| crystal | case | method | remark | vertical absorption energy for exciting an electron from the defect at charge -2 to the conduction band [eV] | vertical photoluminescence energy for hole capture at charge -2 [eV] |
|---|---|---|---|---|---|
| ferroelectric orthorhombic HfO2 | indium replacing hafnium, net spin 0 μB at charge -1 and 1 μB at charge -2 | hybrid DFT (HSE06) | one charge is never the lowest (negative U); such energies were too low in their lab check | 1.27 | 4.82 |